[HSE06-D3(BJ)//r2SCAN+rVV10 with a ωB97M-V cluster correction] α-cristobalite SiO2(101) with 4.9 single silanols per nm², etch step (*O)3SiBr + H2O(g) → (*O)3Si(OH) + HBr(g) (H2O replacing Br), 1.63 nm² cell (remark: r2SCAN+rVV10 missed its lab check on barriers; a higher saddle may lie on the way): ΔE‡ relative to the adsorbed reactants = 1.00 eV, saddle-point energy relative to the separated-reactant asymptote = 0.40 eV, Ea,rev (from adsorbed products) = 0.94 eV
[r2SCAN+rVV10] otherwise clean Si(001)-2×1, reaction BH* → B* + H* (decomposition of an adsorbed fragment; the group's H moves to a surface Si atom that is bonded to its site) bridging neighbouring atoms of two dimers in one row (Si and Si), 2.36 nm² cell (remark: this method missed its lab check on barriers; a higher saddle may lie on the way; a spin crossing wasn't calculated; a state with two lone dangling bonds may have a lower, spin-polarized form; its electronic state is in doubt; the surface rearranged as it relaxed): ΔE‡ = 2.03 eV, barrier for the reverse reaction = 1.58 eV